First-principles data

formula	space group	case	functional	remark	result	experiment
monoclinic Cu2ZnSiTe3S	Cm	-	HSE06	-	highest vibration at Γ, without the longitudinal shift, in HSE06 446 cm⁻¹; scattering efficiency of the strongest Raman line between 150 and 450 cm⁻¹ in HSE06 3798.8 10⁻⁹ per cm and steradian; scattering efficiency of all the Raman lines between 150 and 450 cm⁻¹, longitudinal ones aside, in HSE06 7943.6 10⁻⁹ per cm and steradian; share of the strongest Raman line between 150 and 450 cm⁻¹ in the spectrum's area, in HSE06 38 %; strongest Raman line between 150 and 450 cm⁻¹ in HSE06 227 cm⁻¹	-
orthorhombic SnVO4	Cmmm	temperature: 300	Boltzmann equation in the hybrid HSE06	-	mean width of the phonons, as a share of their frequency, at 300 K by the Boltzmann equation in HSE06 2.07 %; share of the lattice thermal conductivity that is tunnelling between modes at 300 K by the Boltzmann equation in HSE06 2.33 %	-
Sc2SeS2	Immm	-	r²SCAN	-	shear modulus 38 GPa; Young's modulus 94 GPa	-
Mn3FeAl4	P4/mmm	(110) surface	r²SCAN	-	work function 4.52 eV	-
FeCo3Ge	R-3m	double counting: fixed, bands: r2scan, kelvin: 600	r2SCAN+DMFT at 600 K with a fixed double counting	-	resistivity's change with a tenth of the assumed scattering rate 8 %; paramagnet's power factor at 600 K by DMFT 3.3 μW/(cm K²); paramagnet's electronic thermal conductivity at 600 K by DMFT 10.2 W/(m K)	-
ScGaO3	P63cm	-	Boltzmann equation in r2SCAN	-	share of the lattice thermal conductivity that is tunnelling between modes at 300 K by the Boltzmann equation in r2SCAN 6.00 %; ratio of the best direction's lattice thermal conductivity to the worst's at 300 K by the Boltzmann equation in r2SCAN 1.04; lattice thermal conductivity in its worst direction at 300 K by the Boltzmann equation in r2SCAN 12.84 W/(m K); mean width of the phonons, as a share of their frequency, at 300 K by the Boltzmann equation in r2SCAN 1.70 %; mean lattice thermal conductivity at 300 K by the Boltzmann equation in r2SCAN 13.02 W/(m K); mean lattice thermal conductivity in r2SCAN at 300 K in grains of 20 nm 4.44 W/(m K)	-
Ca5Si2N6	C2/c	-	TASK	-	calculated excess of the least direct gap over the band gap in TASK 0.00 eV	-
cubic BiPtSe	P2_13	gap: HSE06	an index that was given by hand	with an index that was given by hand	mask's difference in best focus between two pitches 12.4 nm; thickness for an optical density of 3 at 193 nm 55 nm; contrast of the mask's dense lines 92.7 %; film's refractive index n at 193 nm 1.10; film's extinction coefficient k at 193 nm 2.05	-
triclinic AgV2O6	P-1	-	harmonic phonons in HSE06 (with PBEsol+U's Born charges)	-	mean phonon frequency by HSE06 398 cm⁻¹; zero-point energy by HSE06 74.0 meV per atom; lowest phonon among the waves that double the cell (negative if imaginary) by HSE06 42 cm⁻¹; top of the phonon spectrum by HSE06 1037 cm⁻¹; mean force constant of O by HSE06 259 N/m; mean frequency of O's phonons by HSE06 441 cm⁻¹	-
Sr2CoO3	Immm	-	HSE06	-	calculated least direct gap 2.79 eV	-
LaYAu2	Amm2	-	r²SCAN	-	volume 25.8 Å³ per atom	-
orthorhombic Zr3AlC	Cmcm	-	r²SCAN	-	width of the hyperbolic range of photon energy 0.00 eV; chroma C* 4; lightness L* 72; redness a* 1; yellowness b* 4; least plasma energy over polarisations 2.26 eV	-
tetragonal W3P	I-42m	-	PBEsol	-	bulk modulus 312 GPa	-
rhombohedral GaTe	R3m	-	r2SCAN+D4	-	density 5.35 g/cm³; energy above competing phases -85 meV/atom	GaTe (monoclinic, C2/m): density 5.44 g/cm³
monoclinic Ca2BiScO6	P2_1/c	-	HSE06	-	net magnetic moment 0.00 μB per atom	-
hexagonal Ta2SiC	P6_3/mmc	-	r²SCAN	-	net magnetic moment 0.00 μB per atom	-
hexagonal SrSb	P-62m	temperature: 300	HSE06	-	share of the heat-carrying phonons' scattering that is by four-phonon collisions at 300 K by the Boltzmann equation in HSE06 6.9 %; free path beyond which half of the heat is carried at 300 K by the Boltzmann equation in HSE06 28.5 nm	-
hexagonal ZnTi3N2	P6_3/mmc	-	anisotropic Eliashberg theory in PBEsol	-	superconducting temperature by anisotropic Eliashberg theory 1.7 K	-
monoclinic LiBaCu4V3O13	P2_1/m	-	r2SCAN+U	-	calculated least direct gap 1.80 eV	-
hexagonal KNd3Te4	P6_3/mmc	-	Meep, on r2SCAN+rVV10	-	wire-grid extinction ratio at 365 nm 12.9 dB; wire-grid transmittance at 365 nm 74 %	-
triple perovskite Ba3CoNb2O9 (11-21)	-	-	r²SCAN	-	surface energy 1.07 J/m²	-
monoclinic Y5Te8	C2/m	-	r2SCAN+rVV10	-	formation energy -1.54 eV per atom	-
tetragonal Ag2SiP2	I-42d	-	r2SCAN, without spin-orbit coupling, at 300 K	-	density-of-states mass of the electrons 0.36 mₑ; density-of-states mass of the holes 0.29 mₑ	-
Co8GaGe7	R3	double counting: fixed, bands: r2scan, kelvin: 600	r2SCAN+DMFT at 600 K with a fixed double counting	with mostly assumed scattering	paramagnet's electronic thermal conductivity at 600 K by DMFT 7.2 W/(m K)	-